1. amorphous SiOCN containing 11 atomic percent hydrogen (modeled as Si40O40N18C10H14), reaction Si-O + HF → Si-F + H-O of one molecule with one Si-O bond, single 1.63 Å bond picked for low TS energy, attacked Si 4-fold coordinated by O, leaving O 2-fold coordinated by Si, bond angle at that O 144°: r²SCAN+rVV10 (remark: not checked against measurements; the glass is a bond-switching model) energy of the molecule beside the bond before it reacts (relative to the free gas and the empty glass) -0.60 eV
2. Pt_1/α-Al2O3(0001) (adatom on the bare support): HSE06//r²SCAN+rVV10 (remark: the same calculation in r2SCAN+rVV10 missed its lab check on barriers) hopping diffusion barrier in the easiest direction 0.558 eV
3. surface-fluorinated monoclinic HfO2(-111) (F coverage: 18.3 atoms/nm²), reaction Hf* + 4 F* + NH3(g) → Hf vacancy + HfF4(NH3)(g) at a top Hf atom (originally bonded to already come out onto the surface, 6.3 Å from its site, and has 6 F), rebuilt surface geometry, in-plane cell area 1.31 nm²: HSE06-D3(BJ)//r²SCAN+rVV10 (remark: not checked against measurements; the surface has many rebuilt forms, and lower ones may exist; the surface is metastable, as it has a lower form) overall reaction energy per atom removed 1.58 eV
4. aqueous reaction HF + H4O7Si4 (SMILES O[Si]12O[SiH]3O[SiH](O[SiH](O3)O1)O2) → H3FO6Si4 (SMILES F[Si]12O[SiH]3O[SiH](O[SiH](O3)O1)O2) + H2O, solutes in molecular (undissociated) form, 1 M in pure water, implicit solvation only: r²SCAN-D4/SMD//B3LYP-D4 (remark: checked against only a few measurements; the continuum hydrates HF too weakly) Gibbs energy of reaction at 25 °C -19.9 kJ/mol
5. dipolar dissociation (DD) channel e⁻ + SnCl4 → Cl⁻ + [SnCl3]⁺ + e⁻ (gas phase): B2GP-PLYP-D3(BJ)//ωB97X-D3(BJ) (remark: not checked against measurements) thermochemical threshold energy at 0 K 8.66 eV
6. bare germanium (001) wafer surface, 2×1 reconstructed, reaction AsH3(g) → AsH2* + H* (dissociative adsorption; AsH2 goes to the Ga atom and H to the Ge atom) at the two atoms of one dimer (bare Ge and bare Ga), 2.56 nm² simulation cell: r²SCAN+rVV10 (remark: this method missed its lab check on barriers; a higher saddle may lie on the way) transition-state energy (relative to the separated reactants) 0.03 eV, reverse barrier 1.32 eV
7. Pca2₁ Hf0.5Zr0.5O2 with 6.25% Si on the cation sites, (111) layer strained biaxially by -1%, random alloy modelled by a single Hf15Zr15Si2O64 SQS, no domain walls, long axis as 1 and polarization direction as 3, fluorite taken as the nonpolar reference: r²SCAN+rVV10 clamped-ion piezoelectric constant e33 0.54 C/m², internal-strain part of the piezoelectric constant e33 -2.72 C/m², clamped-ion elastic constant C33 463 GPa
8. gaseous SiH(NH2)2, name: diamidohydridosilicon: binary-encounter-Bethe (BEB) theory on Hartree-Fock orbitals with an ωB97M-V threshold (remark: not checked against measurements) total electron-impact ionization cross section at 8 eV 0.162 Å², total electron-impact ionization cross section at 10 eV 0.530 Å², total electron-impact ionization cross section at 12 eV 0.974 Å², total electron-impact ionization cross section at 15 eV 1.94 Å², total electron-impact ionization cross section at 20 eV 3.73 Å², total electron-impact ionization cross section at 30 eV 6.41 Å²
9. amorphous SiO2, one Cl2 molecule, at one cell's lowest site, centred 3.09 Å from the nearest atom of the undisturbed glass, closest contact Cl to O 3.11 Å, at rest: r²SCAN+rVV10 (remark: a learned potential made the glass) Bader charge of the molecule 0.01 e, bond length in the molecule 1.980 Å, largest displacement of an atom of the glass 0.04 Å, strain energy of the glass 0.01 eV
10. R3m InGaZnO4 with 25% of the In atoms replaced by Zr (3.1×10²¹ cm⁻³), crystal with separate Ga and Zn layers, neutral dopants in a periodic supercell, undoped r2SCAN lattice parameters, without SOC: HSE06 on r²SCAN geometries (remark: not checked against measurements) mean energy of the Zr d level in the conduction band (above the valence band edge) 6.12 eV, bottom of the Zr d level in the conduction band (above the valence band edge) 5.46 eV, top of the Zr d level in the conduction band (above the valence band edge) 6.94 eV, filling of the Zr d level in the conduction band 0.0 %, share on Zr of the Zr d level in the conduction band 58 %
11. unmodified copper (100), ordered monolayer of the thiol C10H5F17S (R-SH → RS* + ½ H2, R = 1H,1H,2H,2H-perfluorodecyl): optB88-vdW on rev-vdW-DF2 geometries (remark: this kind of calculation missed its lab check; without the metal adatoms that real thiolates bind) packing density with the lowest energy per molecule (out of 2.25, 2.63 and 3.16) 2.63 molecules/nm²
12. substitutional O at the Sc site 4.9 Å below the Al/Sc-terminated Al3Sc(111) surface, O shifts off the site during geometry optimization: BEEF-vdW on rescaled rev-vdW-DF2 geometries (remark: the same calculation in rev-vdW-DF2 missed its lab check on pure metals) substitution energy (O taken from gaseous H2O minus H2, Sc returned to solid Sc) 1.92 eV
13. reaction Mo(acac)3(g) + 3/4 (CH3)3CNH2(g) → Mo(s) + 3/4 CH3CN(g) + 27/4 C2H4(g) + 3 CO2(g), acac: acetylacetonate: r²SCAN+rVV10//rev-vdW-DF2 (remark: this method missed its lab check, putting depositions too far uphill) electronic reaction energy 8.16 eV, reaction free energy with each gas at 1 bar (200 °C) 0.98 eV, reaction free energy with each gas at 1 bar (300 °C) -0.38 eV, reaction free energy with each gas at 1 bar (400 °C) -1.71 eV
14. one Li atom on free-standing graphene with a single C vacancy, at the transition state for passing through: r²SCAN+rVV10 distance from the sheet's mid-plane 0.00 Å, Bader charge of Li 0.82 e, Hirshfeld moment of Li 0.02 μB, net spin moment 1 μB, shortest Li-C distance 1.67 Å, deformation energy of the sheet 1.64 eV
15. gaseous SiH(NHtBu)⁻, doublet, anion of: (tert-butylamido)hydridosilicon: ωB97X-D3(BJ) (remark: more diffuse functions might bind the anion more; the ion is at best metastable) zero-point energy 3.933 eV
16. N on O's site in amorphous Ga-Zn oxide (Ga:Zn = 1:5), at an O site originally bonded to Ga at 1.84 Å, Zn at 1.96 Å, Zn at 2.06 Å, Zn at 2.15 Å: DD-PBE0 (remark: a learned potential made the glass; not checked against measurements, and a related check on crystals missed; one site in one model) transition level below conduction band (+1/-1) 1.94 eV, transition level above valence band (+1/-1) 1.67 eV
17. the gas-phase dissociation PMe2Ph → PMePh + CH3: r²SCAN-D4//ωB97X-D3(BJ) (remark: not checked against measurements) bond dissociation energy at 0 K 2.64 eV
18. gas-phase dissociative ionization e⁻ + B(tBu)Cl2 → B(tBu)Cl + Cl⁺ + 2 e⁻: B2GP-PLYP-D3(BJ)//ωB97X-D3(BJ) (remark: not checked against measurements) thermochemical threshold energy at 0 K 18.04 eV
19. Ru_i in Si-rich a-SiN:H with 13 at.% H, averaged over the lowest-energy site in each cell: DD-PBE0 on r²SCAN geometries (remark: not checked against measurements; the glass is a bond-switching model; a charge between them is left out, as it didn't stay on the guest) transition level above valence band (+4/+2) 0.16 eV
20. AlCpCl2 adsorbed on Al/Rh-terminated RhAl(110): RPBE//rev-vdW-DF2 (remark: the same calculation in rev-vdW-DF2 missed its lab check) adsorption energy (negative if bound) -0.88 eV, formation energy (against Al(s), CH4(g), HCl(g) and H2(g)) 3.55 eV
21. Ni2SrGe2 (I4/mmm, No. 139), r2SCAN lattice parameters and atomic positions: r²SCAN+SOC + Boltzmann transport with a constant relaxation time (remark: the same calculation in r2SCAN missed its lab check on Hall coefficients for a constant mean free path) ordinary weak-field Hall coefficient at 295 K (negative if electron-like) (field along a) 1.83 ×10⁻¹⁰ m³/C, ordinary weak-field Hall coefficient at 295 K (negative if electron-like) (field along c) 0.253 ×10⁻¹⁰ m³/C, ordinary weak-field Hall coefficient at 295 K (negative if electron-like) (averaged over directions) 1.30 ×10⁻¹⁰ m³/C
22. gaseous ClO2F, name: fluorodioxochlorine: ωB97M-V//ωB97X-D3(BJ) F 2p share of the extra electron's orbital in the much stretched anion 63 %, Cl 3p share of the extra electron's orbital in the much stretched anion 17 %, O 2p share of the extra electron's orbital in the much stretched anion 17 %, root-mean-square radius of the extra electron's orbital in the much stretched anion 1.6 Å
23. aqueous-phase scission of the yttrium–oxygen bond in YCl2(H2O)-OY(OH)2(H2O) (a molecular model for Y2O3) by the HF2⁻ ion, 3 additional explicit water molecules, 1 M etchant, pathway in which the metal first binds the incoming group: PBE0-D3(BJ)/SMD//B3LYP-D4 (remark: this method missed its lab check; the change with temperature is unreliable; the metal has fewer neighbors than in many solids, so may react far more easily than its film; the metal may hold too few waters; ωB97M-V's barriers on metals are below measured ones; forms with a further bridge, which can be much lower, were left out) log10 of the Eyring rate per bond in s⁻¹ (80 °C, 1 mol/L of etchant) 6.6
24. bare W(110) slab, Mo(C6H6)2 adsorbed on a full inhibitor layer of (dimethylamino)trimethylsilane (bound by SiMe3(NMe2) → SiC5H14N* + ½ H2; 2.0 per nm²), less one molecule per cell,, 1.48 nm² periodic slab model: optB88-vdW//r²SCAN+rVV10 (remark: not checked against measurements; a structure isn't fully relaxed) molecular adsorption energy (negative if bound) -2.75 eV
25. Si-terminated NbSi2(10-12) with one Nb atom 1.2 Å below the surface replaced by Mo: BEEF-vdW on rescaled rev-vdW-DF2 geometries (remark: the same calculation in rev-vdW-DF2 missed its lab check on pure metals) substitution energy (Mo taken from solid Mo, Nb returned to solid Nb) 0.27 eV, segregation energy (from the like site 4.1 Å deep, negative if this site is favored) -0.03 eV
26. cyclo-CH2CH2CH2CHCH adsorbed on Rh(111): detailed balance with unit sticking on optB88-vdW//rev-vdW-DF2 (remark: the same calculation in rev-vdW-DF2 missed its lab check on binding energies) log10 of the desorption rate constant in s⁻¹ (200 °C) 2.2, log10 of the desorption rate constant in s⁻¹ (300 °C) 4.9, log10 of the desorption rate constant in s⁻¹ (400 °C) 6.7
27. Hf(NEtMe)4 adsorbed on β-Si3N4(0001) with 6.0 OH and 6.0 NH per nm², non-dissociative adsorption, θ = 0.67 nm⁻²: ωB97M-V//r²SCAN+rVV10 (remark: not checked against measurements; the surface is metastable, as it has a lower form; at best metastable, as a reacted form is lower in r2SCAN+rVV10) adsorption energy (negative if bound) -1.06 eV
28. free-standing (110)-cut membrane of rutile-structured TiO2 (P42/mnm) comprising 4 cationic layers, zero adsorbate coverage: r²SCAN+rVV10 (remark: this method missed its lab check) change from the bulk in the spacing between cation layers 1 and 2 (counted from the surface, mean of both faces) 0.4 %, change from the bulk in the spacing between cation layers 2 and 3 (counted from the surface, mean of both faces) 3.6 %
29. gas-phase dissociative electron attachment e⁻ + Si(nPr)(OMe)2 → Si(nPr)(OMe) + OCH3⁻: B2GP-PLYP-D3(BJ)//ωB97X-D3(BJ) (remark: not checked against measurements) thermochemical threshold energy at 0 K 1.91 eV
30. polar orthorhombic HfO2 (space group 29) with cation-site Zn at 9.38% and compensating O vacancies on 4.69% of the O sublattice, fully relaxed, one Hf29Zn3O61 special quasirandom structure (SQS), single-domain, x_1 along the long axis and x_3 along P, with P referenced to fluorite: LDA (remark: not checked against measurements) elastic constant C11 360 GPa, elastic constant C22 374 GPa, elastic constant C33 370 GPa, elastic constant C23 133 GPa, elastic constant C13 124 GPa, elastic constant C12 153 GPa
31. bare Ru(0001), reaction [C6H6N]* + RuCpEt(CO)2 → [C6H6N]Ru(C5H5)Et(CO)* + CO (RuCpEt(CO)2 = dicarbonyl(cyclopentadienyl)(ethyl)ruthenium) at a full inhibitor layer of aniline (bound by aniline → C6H6N* + ½ H2; 1.9 per nm²), 1.57 nm² cell, gas at 10 Pa: transition-state theory on r²SCAN+rVV10 (remark: not checked against measurements; with estimated vibrations) log10 of the net rate per site in s⁻¹, ignoring competing reactions (150 °C) -18.0, log10 of the net rate per site in s⁻¹, ignoring competing reactions (250 °C) -12.1, log10 of the net rate per site in s⁻¹, ignoring competing reactions (350 °C) -8.3
32. indium zinc oxide (amorphous, 1 In per 3 Zn), Zn atom (neighbours O at 1.92, 1.93 and 2.02 Å; H at 1.60 Å; nearest metal Zn at 2.64 Å; 1.6 Å from the defect) at an O vacancy holding two H (charge +2; as one H on metal and a hydroxyl; the missing O was bonded to 2 In and 2 Zn; nearest metals Zn at 1.8 Å, Zn at 2.3 Å, In at 2.5 Å, In at 2.6 Å and Zn at 2.8 Å): HSE06 on r²SCAN geometries (remark: such values missed their lab check; a learned potential made the glass) quadrupole coupling C_Q of ⁶⁷Zn 15.4 MHz, field-gradient asymmetry η 0.76